First-principles data

## Sc3BiSeS5 [No. 11]
DFT-r2SCAN results
average volume per atom: 21.6 A^3/atom

## ordered Sr2SnSb1.5P0.5 [No. 8]
DFT-HSE06 results
average volume per atom: 33.3 A^3/atom

## Zr8Cu [I4/mmm]
DFT-PBEsol results
average volume per atom: 20.9 A^3/atom

## Sn4PbSe5S [C2/m]
DFT-r2SCAN results
average volume per atom: 27.5 A^3/atom